substitutional aluminum at the Hf site in the 180° polarization domain wall lying on (010) in Pca2_1 Hf0.5Zr0.5O2, with the tetragonal pattern kept and the polar layers in register, cations ordered in planes that alternate along c, charge -1, defect at (0, 0, 0) of the non-polar parent's cell, one defect per 53 Å² of wall by HSE06 on r²SCAN+rVV10 geometries (remark: not checked against measurements; the wall slides freely from some places; the wall is held partway through a step, so it depends on the defects' spacing; uncorrected for its images' field, which can attract the wall) → energy of attraction between the defect and the domain wall (negative if they repel) 0.336 eV
Hf_Al substitutional defect at the 180° DW on (21-30) in wz-AlN, an IDB* with a kink every 2½ cells, whose step moves those kinks, at -2% biaxial strain across the polar axis, charge +1, one defect per 81 Å² of wall by HSE06 on r²SCAN+rVV10 geometries (remark: not checked against measurements; uncorrected for its images' field, which can attract the wall) → energy of attraction between the defect and the domain wall (negative if they repel) 0.022 eV, energy difference between the two domains (absolute value) 0.000 eV